Simulation summary

Task: estimate the HSE06 result for a (0 1 0)-oriented surface of calcium platinum silicide CaPtSi (space group Pnma) (slab thickness = 6.5 Å) (remark: doubtful: it includes the strain energy of another functional's geometry).
Answer: surface energy per unit area 1.1 J/m^2

Q: What does HSE06 give for a (10-10)-oriented surface of Y3RhAl3Sn2 intermetallic (space group P-62m) (slab thickness = 12.4 Å) (remark: doubtful: it includes the strain energy of another functional's geometry)?
A: The surface energy per unit area is 1.1 J/m^2.

Q: What does LDA give for a (1 0 1)-oriented surface of scandium sulfide Sc2S (space group P4/nmm) (slab thickness = 10.1 Å) (remark: doubtful: it includes the strain energy of another functional's geometry)?
A: The surface energy per unit area is 1.6 J/m^2.

Q: What does r2SCAN give for the (001) surface of La2Se3 (space group P21/m) (8.4 Å film)?
A: The surface energy per unit area is 0.9 J/m^2.

Task: estimate the HSE12 result for the (11-20) surface of V4GaGeC2 (space group P-6m2) (4.4 Å film) (remark: doubtful: it includes the strain energy of another functional's geometry).
Answer: surface energy per unit area 2.4 J/m^2

Q: What does HSE06 give for a (0001)-oriented surface of RhCo3 intermetallic (space group P6_3/mmc) (slab thickness = 8.1 Å) (remark: doubtful: it includes the strain energy of another functional's geometry)?
A: The surface energy per unit area is 1.0 J/m^2.

Task: estimate the PBEsol result for a (1 0 0)-oriented surface of V3Ru4Ni intermetallic (space group I4/mmm) (slab thickness = 8.4 Å).
Answer: surface energy per unit area 2.8 J/m^2

Q: What does PET-OMat-S (machine-learned potential) give for a (11-20)-oriented surface of sodium iron hydride NaFeH3 (space group P6_3/mmc) (slab thickness = 5.0 Å)?
A: The surface energy per unit area is 0.3 J/m^2.

Task: estimate the r2SCAN result for a (0 1 0)-oriented surface of AgIn5 intermetallic (space group Cmmm) (slab thickness = 13.1 Å).
Answer: surface energy per unit area 0.4 J/m^2

Task: estimate the PBEsol result for the (10-10) surface of FeCo3Ni8 (space group P-31m) (7.4 Å film).
Answer: surface energy per unit area 2.8 J/m^2

Q: What does HSE06 give for the (10-10) surface of Hf2Pd3In (space group P-3m1) (12.0 Å film) (remark: doubtful: it includes the strain energy of another functional's geometry)?
A: The surface energy per unit area is 1.6 J/m^2.

Q: What does r2SCAN give for a (10-11)-oriented surface of Nb6Mn7 intermetallic (space group R-3m) (slab thickness = 12.4 Å) (remark: doubtful)?
A: The surface energy per unit area is 1.6 J/m^2.

Q: What does HSE03 give for the (010) surface of NaO3 (space group Imm2) (13.5 Å film) (remark: doubtful: it includes the strain energy of another functional's geometry)?
A: The surface energy per unit area is 0.5 J/m^2.

Task: estimate the PBEsol result for a (10-10)-oriented surface of magnesium indium phosphide MgIn2P2 (space group P6_3/mmc) (slab thickness = 13.6 Å).
Answer: surface energy per unit area 1.2 J/m^2

Q: What does PET-OMAD-S (machine-learned potential) give for a (1 0 0)-oriented surface of Ga5NP4 (space group Imm2) (slab thickness = 7.4 Å)?
A: The surface energy per unit area is 0.8 J/m^2.

Task: estimate the PBEsol result for a (11-20)-oriented surface of NiCu2Al intermetallic (space group R3m) (slab thickness = 7.9 Å).
Answer: surface energy per unit area 1.7 J/m^2

Q: What does SevenNet-l3i5 (machine-learned potential) give for a (1 1 0)-oriented surface of Mg2Sc3Cu intermetallic (space group P4/mmm) (slab thickness = 4.6 Å)?
A: The surface energy per unit area is 0.8 J/m^2.

Q: What does LDA give for a (0 0 1)-oriented surface of K2NbCl2Br4 (space group C2/m) (slab thickness = 11.8 Å) (remark: doubtful: it includes the strain energy of another functional's geometry)?
A: The surface energy per unit area is 0.2 J/m^2.

Task: estimate the HSE06 result for a (11-20)-oriented surface of barium lanthanum zinc silicide BaLaZn2Si2 (space group P-3m1) (slab thickness = 4.2 Å) (remark: doubtful: it includes the strain energy of another functional's geometry).
Answer: surface energy per unit area 1.0 J/m^2

Task: estimate the HSE06 result for a (1 1 0)-oriented surface of wolframite-type ScNbO4 (space group P2/c) (slab thickness = 11.0 Å).
Answer: surface energy per unit area 1.4 J/m^2

Q: What does MS0 give for a (0 1 0)-oriented surface of indium gallium aluminum antimonide InGa4AlSb6 (space group Cm) (slab thickness = 13.1 Å) (remark: doubtful: it includes the strain energy of another functional's geometry)?
A: The surface energy per unit area is 0.5 J/m^2.

Q: What does HSE12s+SOC give for a (1 1 0)-oriented surface of ordered IrIn0.5Ga0.5 (space group P4/mmm) (slab thickness = 6.3 Å) (remark: doubtful: it includes the strain energy of another functional's geometry)?
A: The surface energy per unit area is 1.8 J/m^2.

Task: estimate the mBEEF result for a (10-10)-oriented surface of NbMo2 intermetallic (space group P-3m1) (slab thickness = 15.5 Å) (remark: doubtful: it includes the strain energy of another functional's geometry).
Answer: surface energy per unit area 2.9 J/m^2

Q: What does PBEsol give for a (11-20)-oriented surface of platinum zinc aluminum silicide Pt2Zn4AlSi (space group P-6m2) (slab thickness = 6.3 Å)?
A: The surface energy per unit area is 1.4 J/m^2.